Bi2TeI (R-3m), +0.75% biaxial strain in the (0001) plane by CHGNet 0.3.0+D3(BJ) (machine-learned potential) => volume 35.9 Å³/atom
zinc-blende AlP (No. 216), -0.8% uniaxial deformation along [110] by PBEsol+D3 => volume 20.4 Å³/atom
Ba₂TiRuO₆ (No. 38), (001) in-plane biaxial strain of +1.5% by MACE-MPA-0 (machine-learned potential) => volume 13.7 Å³/atom
WGeSi (Cmcm), -1% biaxial strain in the (010) plane by PET-OMAD-S (machine-learned potential) => volume 13.9 Å³/atom